Computed values

We ran HSE06 on wurtzite CdSe (space group P63mc) (-2% biaxial strain in the (10-10) plane) and found that its calculated band gap is 1.53 eV. Experiment gives unstrained CdSe (P63mc) a band gap of 1.7 eV (bulk).
We ran PBEsol on tetragonal Ca₈SnGeP₂ (space group #139) (pressurized to 3 GPa) (remark: without LO-TO splitting) and found that its top zone-centre optical mode is 245 cm-1.
When tetragonal NbMoPd (space group #129) (+1% biaxial strain parallel to (001)) is calculated with PBEsol, the electronic density of states near the Fermi level (within about 0.2 eV) is 0.705 states/eV per atom, the E_strained − E_unstrained is 3.348 meV atom⁻¹ and the avg. in-plane stress (+ = tension) is 3.357 GPa.
When tetragonal La₃Y₃Au₄Zn₂ (space group #139) is calculated with r²SCAN+SOC, the volume is 24.8 Å^3/atom.